SnGeO4 (P2/c), (001) surface, 10.1 Å film by MACE-MPA-0 (machine-learned potential) -> surface energy γ 1.34 J m⁻²
rutile SnO₂ (100) surface (P4₂/mnm, no. 136), 14.5 Å film by r²SCAN -> surface energy γ 1.46 J m⁻²
pyrite-type RhTe₂ (001) surface, 9.6 Å film by r²SCAN -> work function Φ 4.55 eV
YTaO₄ (100) surface (P2₁, no. 4), 15.3 Å film by GGA-PBE -> ionization potential 6.82 eV